Computed values

low-density amorphous InGaZnO₄ (5.53 g/cm³), Ga atom (bonded to 4 O; 3.82 Å from the defect) at an O vacancy (charge 0; the missing O was bonded to 1 In and 2 Ga; nearest metals Ga at 1.6 Å, In at 1.7 Å, Ga at 2.5 Å, Zn at 3.0 Å and Ga at 3.5 Å) by HSE06 on r2SCAN geometries (remark: such values missed their lab check; a learned potential made the glass) -> C_Q(⁷¹Ga) -10.4 MHz
Ga₂O₃ in the amorphous phase, Ga atom (with a share of the trapped electrons; neighbours O at 1.90 and 1.95 Å; H at 1.68 Å; nearest metal Ga at 2.47 Å; 1.2 Å from the defect) at an O vacancy holding one H (charge -1; as H on metal; the missing O was bonded to 4 Ga; nearest metals Ga at 1.2 Å, Ga at 1.5 Å, Ga at 3.2 Å, Ga at 3.4 Å and Ga at 3.4 Å) by LAK on r2SCAN geometries (remark: such values missed their lab check; a learned potential made the glass; metals trap two of the electrons, and in HSE06 such forms are almost never as stable as charge +1) -> C_Q(⁷¹Ga) -26.7 MHz, quadrupolar asymmetry parameter η_Q 0.77
a-InGaZnO (In:Ga:Zn = 2:1:1), Ga atom (bonded to 4 O; 3.47 Å from the defect) at interstitial H (charge +1; as a hydroxyl; nearest metals In at 2.7 Å, In at 2.7 Å, In at 2.8 Å, In at 3.2 Å and Ga at 3.4 Å) by HSE06 on r2SCAN geometries (remark: such values missed their lab check; a learned potential made the glass) -> C_Q(⁷¹Ga) 20.7 MHz
a-InGaZnO (In:Ga:Zn = 4:1:1), Ga atom (bonded to 5 O; 3.44 Å from the defect) at an O vacancy holding one H (charge +1; as H on metal; the missing O was bonded to 3 In and 1 Zn; nearest metals In at 2.0 Å, In at 2.2 Å, Zn at 2.3 Å, In at 2.4 Å and Zn at 3.2 Å) by LAK on r2SCAN geometries (remark: such values missed their lab check; a learned potential made the glass) -> C_Q(⁷¹Ga) 13.0 MHz
amorphous In-Ga-Zn oxide (In:Ga:Zn = 1:2:1), Ga atom (with a share of the trapped electrons; neighbours O at 1.86, 1.90 and 1.91 Å; nearest metal In at 2.60 Å; 3.02 Å from the defect) at an O vacancy holding one H (charge -1; as H on metal; the missing O was bonded to 1 In, 1 Ga and 1 Zn; nearest metals Ga at 1.7 Å, In at 2.1 Å, Zn at 2.5 Å, Ga at 2.9 Å and Ga at 3.1 Å) by r²SCAN (remark: such values missed their lab check; a learned potential made the glass; it may ionize in a larger cell; metals trap two of the electrons, and in HSE06 such forms are almost never as stable as charge +1; the sign means little, as η is near 1) -> C_Q(⁷¹Ga) -14.5 MHz, quadrupolar asymmetry parameter η_Q 0.98
a-InGaZnO (In:Ga:Zn = 5:1:3), Ga atom (bonded to 4 O at 1.80 to 1.86 Å), defect-free, quenched sample 2 by r²SCAN (remark: such values missed their lab check; a learned potential made the glass) -> C_Q(⁷¹Ga) 12.8 MHz, quadrupolar asymmetry parameter η_Q 0.04
a-InGaZnO (In:Ga:Zn = 1:3:2), Ga atom (bonded to 4 O; 2.42 Å from the defect) at interstitial H (charge +1; as a hydroxyl; nearest metals Ga at 2.4 Å, In at 2.7 Å, In at 2.7 Å, Ga at 3.0 Å and Zn at 3.3 Å) by HSE06 on r2SCAN geometries (remark: such values missed their lab check; a learned potential made the glass) -> C_Q(⁷¹Ga) -21.5 MHz